Calculated properties

freestanding (111)-oriented HfO₂ thin film 5 cation layers thick, cut from the ferroelectric orthorhombic Pca2_1 phase, 45 Å² surface cell with 1 N on the positive face and 1 F on the negative, each in place of one O, polar along [001] by r2SCAN+rVV10 (remark: not checked against measurements) => mean cation Bader charge in cation layer 1 (counted from the polarization's positive face) 2.62 e, mean cation Bader charge in cation layer 2 (counted from the polarization's positive face) 2.64 e, mean cation Bader charge in cation layer 3 (counted from the polarization's positive face) 2.66 e, mean cation Bader charge in cation layer 4 (counted from the polarization's positive face) 2.67 e, mean cation Bader charge in cation layer 5 (counted from the polarization's positive face) 2.65 e
freestanding (111)-oriented Hf₀.₅Zr₀.₅O₂ thin film 5 cation layers thick, cut from the ferroelectric orthorhombic Pca2_1 phase, spontaneous polarization along c, Hf/Zr/Hf/Zr plane sequence, 1 NH₂⁻/45 Å² added to the + face, 1 H⁺/45 Å² to the − face by r2SCAN+rVV10 (remark: not checked against measurements) => mean cation Bader charge in cation layer 1 (counted from the polarization's positive face) 2.63 e, mean cation Bader charge in cation layer 2 (counted from the polarization's positive face) 2.67 e, mean cation Bader charge in cation layer 3 (counted from the polarization's positive face) 2.67 e, mean cation Bader charge in cation layer 4 (counted from the polarization's positive face) 2.68 e, mean cation Bader charge in cation layer 5 (counted from the polarization's positive face) 2.65 e
slab model of the tetragonal ZrO₂ (101) surface (P42/nmc, free-standing, 5 cation layers), 3.6 × 3.6 × 5.2 Å cell setting, surface peroxide formed by adding 4 O per face per 45 Å² cell by r2SCAN+rVV10 (remark: not checked against measurements) => mean cation Bader charge in cation layer 1 (counted from the face with the higher vacuum level) 2.64 e, mean cation Bader charge in cation layer 2 (counted from the face with the higher vacuum level) 2.68 e, mean cation Bader charge in cation layer 3 (counted from the face with the higher vacuum level) 2.69 e, mean cation Bader charge in cation layer 4 (counted from the face with the higher vacuum level) 2.68 e, mean cation Bader charge in cation layer 5 (counted from the face with the higher vacuum level) 2.64 e
(010) slab in vacuum with 5 cation layers cleaved from bulk θ-Al₂O₃ (space group C2/m), orientation given in the axes of a 11.8 × 2.9 × 5.6 Å cell, both faces clean by r2SCAN+rVV10 (remark: not checked against measurements; it may have no barrier to the lower form; only metastable) => mean cation Bader charge in cation layer 1 (counted from the face with the higher vacuum level) 2.48 e, mean cation Bader charge in cation layer 2 (counted from the face with the higher vacuum level) 2.49 e, mean cation Bader charge in cation layer 3 (counted from the face with the higher vacuum level) 2.50 e, mean cation Bader charge in cation layer 4 (counted from the face with the higher vacuum level) 2.50 e, mean cation Bader charge in cation layer 5 (counted from the face with the higher vacuum level) 2.46 e